At the r²SCAN level, a random zinc-blende Ga0.75In0.25Sb alloy shows a lattice parameter (a) of 6.239 Å, a mean first-neighbor Ga-Sb distance of 2.668 Å and a mean first-neighbor In-Sb distance of 2.808 Å.

At the LDA level, layered hexagonal AlN alloyed with Lu (16.7% of the cation sublattice), flat layers imposed (zero stress, one Al40Lu8N48 special quasirandom structure (SQS)) (remark: not checked against measurements) shows an a-axis lattice constant of 3.368 Å and a unit-cell dimension along the c axis of 4.259 Å.

According to GGA-PBEsol, layered hexagonal (held flat) Al0.75Sc0.25N with Lu on 8.33% of the cation sites (stress-free, one quasi-random Al32Sc12Lu4N48 cell) (remark: not checked against measurements) has an a-axis lattice constant of 3.450 Å and a unit-cell dimension along the c axis of 4.307 Å.

At the LDA level, polar orthorhombic (Pca21) HfO2 with Ti on 3.12% of the cation sites (stress-free, one quasi-random Hf31TiO64 cell) (remark: not checked against measurements) shows an a-axis lattice constant of 5.176 Å, a lattice parameter b of 4.968 Å and a unit-cell dimension along the c axis of 4.990 Å.

According to GGA-PBEsol, polar orthorhombic (Pca21) ZrO2 with Y on 12.5% of the cation sites and compensating vacancies on 3.12% of the O sites ((111) film at 0% biaxial strain, one quasi-random Zr28Y4O62 cell) (remark: not checked against measurements; a more distorted form of the stress-free polar phase is lower) has an a-axis lattice constant of 5.265 Å, a lattice parameter b of 5.095 Å and a unit-cell dimension along the c axis of 5.147 Å.

According to r2SCAN+rVV10, layered hexagonal (held flat) GaN with B on 20.8% of the cation sites (stress-free, one quasi-random Ga38B10N48 cell) (remark: not checked against measurements) has an a-axis lattice constant of 3.074 Å and a unit-cell dimension along the c axis of 5.357 Å.

At the GGA-PBEsol level, polar orthorhombic (Pca21) HfO2 with Nb on 12.5% of the cation sites and N on 6.25% of the anion sites (stress-free, one quasi-random Hf28Nb4O60N4 cell) (remark: not checked against measurements) shows an a-axis lattice constant of 5.219 Å, a lattice parameter b of 4.999 Å and a unit-cell dimension along the c axis of 5.035 Å.

According to r2SCAN+rVV10, layered hexagonal AlN alloyed with Sc (16.7% of the cation sublattice), flat layers imposed (on a wurtzite-phase (0001) template at -3% epitaxial strain, single quasirandom Al40Sc8N48 supercell) (remark: not checked against measurements) has an a-axis lattice constant of 3.085 Å and a unit-cell dimension along the c axis of 4.622 Å.

At the r2SCAN+rVV10 level, layered hexagonal Al0.75Sc0.25N alloyed with Y (16.7% of the cation sublattice), flat layers imposed (on a wurtzite-phase (0001) template at +3% epitaxial strain, single quasirandom Al28Sc12Y8N48 supercell) (remark: not checked against measurements) shows an a-axis lattice constant of 3.452 Å and a unit-cell dimension along the c axis of 4.508 Å.

At the LDA level, the polar Pca2₁ phase of Hf0.5Zr0.5O2 with 18.8 cat.% Ti (zero stress, one Hf13Zr13Ti6O64 special quasirandom structure (SQS)) (remark: not checked against measurements) shows an a-axis lattice constant of 5.160 Å, a lattice parameter b of 4.933 Å and a unit-cell dimension along the c axis of 4.966 Å.

At the GGA-PBEsol level, GaN with dual cation substitution by Zn (16.7%) and Nb (8.33%) in the layered-hexagonal (h-BN-type) phase, layers held planar (zero stress, one Ga36Zn8Nb4N48 special quasirandom structure (SQS)) (remark: not checked against measurements) shows an a-axis lattice constant of 3.346 Å and a unit-cell dimension along the c axis of 4.692 Å.

According to LDA, wurtzite GaN alloyed with Zn and Hf at 8.33% and 8.33% of the cation sites, respectively ((0001) film, 0% epitaxial strain, one Ga40Zn4Hf4N48 SQS supercell) (remark: not checked against measurements) has an a-axis lattice constant of 3.193 Å and a unit-cell dimension along the c axis of 5.154 Å.